compound, theory, K0 [GPa]
murdochite-type Ni6MnO8, DFT (r2SCAN), 187